DFT results

r2SCAN ΔSCF on HSE06 geometries gives a Hf atom (bonded to 6 O at 1.91 to 2.41 Å; 4.2 Å from the defect's centre; 4.1 Å into the amorphous HfO2 from the interface) at an O vacancy with added H (charge +3; 5.1 Å into the amorphous HfO2 from the interface) in a stack of amorphous HfO2 on amorphous InGaZn4O7 (remark: atoms' shifts narrowly missed their lab check; one small model of the interface; includes a wider rearrangement of the stack; atoms move off their sites; the passivant doesn't stay bonded at the defect; the defect has rebonded away from its first site; the frozen core made Hf's shifts 21% too large in test molecules) a ΔBE(Hf 4f) vs. the interior mean of defect-free amorphous HfO₂ of 0.38 eV.

PBEsol ΔSCF on r2SCAN geometries gives C on O's site next to S on O's site in monoclinic HfO2 (P21/c) (charge +2, on the O site with 3 Hf at 2.04 to 2.14 Å, atom: Hf with 5 O at 2.06 to 2.36 Å, 1 C at 2.16 Å and 1 S at 2.41 Å, 2.2 Å from the defect) (remark: such values missed their lab check, which had only other elements; the frozen core may make Hf's shifts 10 to 20% too large) a Hf 4f binding energy shift with respect to the pristine bulk of -0.41 eV.

PBEsol ΔSCF on r2SCAN geometries predicts that Al on Zr's site next to La on Hf's site in HfZrO4 (Pc) (polar orthorhombic phase, Hf and Zr in alternate (001) planes, charge -2, atom: Hf with 7 O at 1.99 to 2.31 Å, 3.8 Å from the defect) (remark: such values missed their lab check, which had only other elements; the frozen core may make Hf's shifts 10 to 20% too large) has a Hf 4f binding energy shift with respect to the pristine bulk of -0.53 eV.

r2SCAN ΔSCF on HSE06+D3(BJ) geometries gives a Hf atom (bonded to 6 O at 1.94 to 2.55 Å; 1.9 Å from the defect's centre; 2.4 Å into the amorphous HfO2 from the interface) at an O vacancy (charge 0; 4.2 Å into the amorphous HfO2 from the interface) in a stack of a-HfO₂ on monolayer WSe₂ (remark: atoms' shifts narrowly missed their lab check; one small model of the interface; the frozen core made Hf's shifts 21% too large in test molecules) an EB(Hf 4f, with defect) − EB(Hf 4f, same atom without defect) of -0.52 eV.

r2SCAN ΔSCF gives a vacancy of O next to a vacancy of O in HfSiO4 (I41/amd) (charge -2, atom: Hf with 5 O at 2.12 to 2.51 Å and 2 Si at 2.65 to 2.75 Å, 1.6 Å from the defect) (remark: such values missed their lab check, which had only other elements; the frozen core may make Hf's shifts 10 to 20% too large) a Hf 4f binding energy shift with respect to the pristine bulk of -2.86 eV, an initial-state component of the hafnium 4f XPS chemical shift, referenced to the defect-free host of -1.94 eV and a final-state contribution to the Hf 4f core-level shift relative to the perfect crystal of -0.92 eV.

r2SCAN ΔSCF on HSE06 geometries predicts that a Hf atom (bonded to 6 O at 2.01 to 2.72 Å and 1 F at 2.11 Å; bonded to the added F; 0.8 Å into the orthorhombic Hf0.5Zr0.5O2 from the interface) at an O vacancy with added F (charge -1; 0.7 Å into the orthorhombic Hf0.5Zr0.5O2 from the interface) in a stack of orthorhombic Hf₀.₅Zr₀.₅O₂(100)/amorphous SiO₂ stack (remark: atoms' shifts narrowly missed their lab check; one small model of the interface; the alloy is an ordered stand-in; the frozen core made Hf's shifts 21% too large in test molecules) has a Hf 4f core-level binding-energy shift relative to the mean line inside the defect-free orthorhombic Hf₀.₅Zr₀.₅O₂ of -0.17 eV.

HSE06 ΔSCF gives a Hf atom (bonded to 6 O at 2.00 to 2.33 Å; 2.2 Å from the defect's centre; at the interface) at an O vacancy (charge +2; 0.1 Å into the amorphous HfO2 from the interface) in a stack of a-HfO₂/a-In₃GaZn₂O₈ stack (remark: atoms' shifts narrowly missed their lab check; one small model of the interface; includes a wider rearrangement of the stack; atoms move off their sites; the frozen core made Hf's shifts 21% too large in test molecules) a ΔBE(Hf 4f) vs. the interior mean of defect-free amorphous HfO₂ of 0.32 eV.

r2SCAN ΔSCF gives a Hf atom (bonded to 6 O at 2.03 to 2.29 Å; 2.2 Å from the defect's centre; 3.2 Å into the monoclinic HfO2(010) from the electrode's outer plane) at an O vacancy (4.3 Å into the monoclinic HfO2(010) from the electrode's outer plane) in a stack of Mo(110)/m-HfO₂(010)/Mo(110) (+5.6 O/nm²) (remark: atoms' shifts narrowly missed their lab check; one small model of the interface; a lower structure may be missing; the shift's zero is unsure by a few tenths of an eV; the frozen core made Hf's shifts 21% too large in test molecules) a Hf 4f core-level binding-energy shift ΔEB from the mean peak position 3 to 5.5 Å from the metal in monoclinic HfO₂(010) with the defect absent of -0.56 eV.

HSE06 ΔSCF predicts that a Hf atom (bonded to 7 O at 1.95 to 2.48 Å; 2.5 Å from the defect's centre; 4.7 Å into the amorphous HfO2 from the SiO2/HfO2 interface nearest the channel's upper face) at an O vacancy (charge +2; 4.5 Å into the amorphous HfO2 from the SiO2/HfO2 interface nearest the channel's upper face) in a stack of HfO₂/SiO₂/Si(001) (remark: atoms' shifts narrowly missed their lab check; one small model of the interface; includes a wider rearrangement of the stack; a final state kept from drawing electrons into an empty level; the frozen core made Hf's shifts 21% too large in test molecules) has a ΔBE(Hf 4f) vs. the interior mean of defect-free amorphous HfO₂ of 0.01 eV.